Within r2SCAN, In2CuLi2 (01-15) in R-3m, #166 is found to have a surface energy of 0.7 J/m².